Calculated properties

interstitial oxygen in amorphous InGaZnO4, charge -2, as an oxide ion, with O bonded to Ga at 1.85 Å, Ga at 1.88 Å, Zn at 1.97 Å by DFT (r2SCAN) (remark: a learned potential made the glass) -> highest local vibrational mode frequency of the defect (harmonic, frozen host) 638 cm-1, q_Bader of that O -1.32 e